First-principles data

formula; symmetry; case; theory; result
ZnMgSe₂; #115; Ni interstitial (Niᵢ), an ordered alloy; HSE06; "shortest Ni–Se bond length, q = +2 2.38 Å; shortest Ni–Se bond length, q = +1 2.45 Å; shortest Ni–Se bond length, q = 0 2.29 Å"
Zn₃MgSe₄; #215; Ni substituting for Zn (NiZn), an ordered alloy; DD-RSH-CAM; "shortest Ni–Se bond length, q = 0 2.48 Å; Ni displacement from the ideal lattice site, charge state 0 0.09 Å"